Calculated properties

Task: estimate the r2SCAN result for substitutional F at the O site in low-density amorphous InGaZnO4 (ρ = 5.53 g/cm³) (O site originally coordinated by Zn (1.98 Å) and three In (2.15, 2.40 and 2.40 Å)) (remark: a learned potential made the glass; not checked against measurements; one site in one model).
Answer: Fermi level, counted upwards from the conduction band minimum, at which the ion takes two electrons and parts into a neutral O vacancy and a distant ion (charge +1) 0.62 eV